DFT results

Calculations on Pt₄AgTiCu₄ [Pmmm] (at 10 GPa) with r2SCAN+rVV10 yield an average DOS within approximately ±0.2 eV of the Fermi level of 0.465 states/eV per atom.
With HISS, we obtain for B2 VRu [Pm3̄m] an average DOS within approximately ±0.2 eV of the Fermi level of 1.127 states/eV per atom and an average Fermi velocity of 4.333 10⁵ m/s.
Calculations on VNbWC₃ [I4mm] (ε_[100] = +0.5%, uniaxial) with HSE06 hybrid DFT yield an average DOS within approximately ±0.2 eV of the Fermi level of 0.352 states/eV per atom, an energy relative to the unstrained structure of 0.456 meV atom⁻¹ and a uniaxial stress σ (positive in tension) of 2.743 GPa.
With OFR2, we obtain for MoW3 [Immm] an average DOS within approximately ±0.2 eV of the Fermi level of 0.475 states/eV per atom and an average Fermi velocity of 7.320 10⁵ m/s.
Calculations on Pd₂AlGa [P4/mmm] with DFT (PBEsol) yield an average DOS within approximately ±0.2 eV of the Fermi level of 0.333 states/eV per atom, an average Fermi velocity of 9.109 10⁵ m/s, a Hill-averaged shear modulus GH of 42.19 GPa, a Hill-averaged Young's modulus of 116.8 GPa, an elastic stiffness constant C11 of 243.0 GPa and an elastic stiffness constant C12 of 104.6 GPa.
With DFT (PBEsol), we obtain for SrRhFeB₂ [I4̄m2] an average DOS within approximately ±0.2 eV of the Fermi level of 0.683 states/eV per atom, a Hill-averaged shear modulus GH of 53.41 GPa, a Hill-averaged Young's modulus of 133.8 GPa, an elastic stiffness constant C11 of 194.7 GPa, an elastic stiffness constant C12 of 51.32 GPa and an elastic stiffness constant C13 of 49.19 GPa.
With AM05, we obtain for CrB-type scandium monosilicide (ε_[010] = -1%, uniaxial) an average DOS within approximately ±0.2 eV of the Fermi level of 0.528 states/eV per atom and an average Fermi velocity of 4.266 10⁵ m/s.
With DFT (PBEsol), we obtain for Co₂HfSi₂ [I4/mmm] (ε_biax = +1.5% in the (100) plane) an average DOS within approximately ±0.2 eV of the Fermi level of 0.496 states/eV per atom, an energy relative to the unstrained structure of 6.256 meV atom⁻¹ and a mean in-plane stress σ∥ (positive = tensile) of 5.131 GPa.